DFT results

We ran DFT (PBEsol) on a (110)-oriented monoclinic In₆P₂As₃Sb surface (space group P2/m, No. 10) (6.9 Å thick film) and found that its density of states within about 0.2 eV of the Fermi level is 0.337 states/eV per atom.

When hexagonal TaCo₃ (space group P6₃/mmc, No. 194) is calculated with hybrid DFT (HSE06), the density of states within about 0.2 eV of the Fermi level is 0.520 states/eV per atom.

We ran DFT (PBEsol) on tetragonal TiTaSb (space group I4/mmm, No. 139) and found that its density of states within about 0.2 eV of the Fermi level is 0.624 states/eV per atom.

We ran DFT (r2SCAN) on the (0001) surface of Ta3Te4 (space group P63/m) (5.3 Å film) and found that its density of states within about 0.2 eV of the Fermi level is 0.455 states/eV per atom.

We ran PBEsol+SOC on a (112̄0)-oriented trigonal Fe₅Co surface (space group P3̄m1, No. 164) (4.0 Å thick film) and found that its density of states within about 0.2 eV of the Fermi level is 1.003 states/eV per atom, its largest spin moment on one atom is 2.628 μB and its largest orbital moment on one atom, in size is 0.072 μB.

When the (10-10) surface of Sc3NiAl3Si2 (space group P-62m) (17.0 Å film) is calculated with DFT (PBEsol), the density of states within about 0.2 eV of the Fermi level is 0.412 states/eV per atom.

We ran hybrid DFT (HSE06) on the (001) surface of Nb6Mo5Pt (space group Immm) (6.8 Å film) and found that its density of states within about 0.2 eV of the Fermi level is 0.736 states/eV per atom.

We ran optB86b-vdW on the (100) surface of Sn2HgBi2 (space group P4/mbm) (12.9 Å film) and found that its density of states within about 0.2 eV of the Fermi level is 0.308 states/eV per atom.

When the (11-20) surface of Co3Ag2Cu2 (space group R3m) (6.5 Å film) is calculated with DFT (r2SCAN), the density of states within about 0.2 eV of the Fermi level is 0.515 states/eV per atom, the spin polarisation near the Fermi level is -40.85 % and the largest spin moment on one atom is 2.115 μB.

When CrCu8 (space group I4/mmm) is calculated with hybrid DFT (HSE06), the density of states within about 0.2 eV of the Fermi level is 0.223 states/eV per atom, the spin polarisation near the Fermi level is -16.54 % and the largest spin moment on one atom is 3.820 μB.

When a (101)-oriented tetragonal Pt₂Ni₃Al₅ surface (space group P4/mmm, No. 123) (11.6 Å thick film) is calculated with DFT (r2SCAN), the density of states within about 0.2 eV of the Fermi level is 0.411 states/eV per atom.

We ran EV93 on tetragonal AgCuGa₄ (space group P4/mmm, No. 123) and found that its density of states within about 0.2 eV of the Fermi level is 0.288 states/eV per atom.